Calculated properties

amorphous InGaZnO4 (cooled at 270 K/ps), Ga atom (bonded to 5 O; 3.85 Å from the defect) at an O vacancy holding one H (charge +1; as H on metal; the missing O was bonded to 2 In and 2 Ga; nearest metals Ga at 1.9 Å, In at 2.2 Å, Ga at 2.6 Å, In at 2.8 Å and In at 3.5 Å) by LAK on r²SCAN geometries (remark: such values missed their lab check; a learned potential made the glass) → C_Q(⁷¹Ga) 20.4 MHz